r2SCAN+SOC run on LaAuC2O6 (space group C2/c, no. 15) finished: valence spin splitting = 0.00 meV, valence spin splitting coefficient α = 0.00 eV Å, conduction spin splitting = 0.00 meV, conduction spin splitting coefficient α = 0.00 eV Å
r2SCAN+SOC run on Li7B18Cl (space group Amm2, no. 38) finished: valence spin splitting = 0.00 meV, conduction spin splitting = 0.00 meV
r2SCAN+SOC run on Y3WO9B (space group P6_3, no. 173) finished: valence spin splitting = 0.00 meV, conduction spin splitting = 10 meV, conduction spin splitting coefficient α = 0.08 eV Å
r2SCAN+SOC run on MgNa3K3Br8 (space group R-3m, no. 166) finished: valence spin splitting = 0.00 meV, valence spin splitting coefficient α = 0.00 eV Å, conduction spin splitting = 0.00 meV, conduction spin splitting coefficient α = 0.00 eV Å
r2SCAN+SOC run on Cd3Rb2Br8 (space group C2/m, no. 12) finished: valence spin splitting = 0.00 meV, valence spin splitting coefficient α = 0.00 eV Å, conduction spin splitting = 0.00 meV, conduction spin splitting coefficient α = 0.00 eV Å
r2SCAN+SOC run on C8H2Br4S2 (space group C2/c) finished: valence spin splitting = 0.00 meV, valence spin splitting coefficient α = 0.00 eV Å, conduction spin splitting = 0.00 meV, conduction spin splitting coefficient α = 0.00 eV Å
r2SCAN+SOC run on ZnTeO4 (space group Pnc2, no. 30) finished: valence spin splitting = 0.00 meV, conduction spin splitting = 0.00 meV
r2SCAN+SOC run on CsPO3 (space group Pnma, no. 62) finished: valence spin splitting = 0.00 meV, valence spin splitting coefficient α = 0.00 eV Å, conduction spin splitting = 0.00 meV, conduction spin splitting coefficient α = 0.00 eV Å